Simulation summary

CdSe [Fm-3m], (001) surface, 11.3 Å film by DFT-PBEsol => electronic density of states near the Fermi level (within about 0.2 eV) 0.179 states/eV per atom
Si2GeC [P1], neutral C vacancy (site 2 of 3), 36-atom cell by MS2 => electronic density of states near the Fermi level (within about 0.4 eV) 0.124 states/eV per atom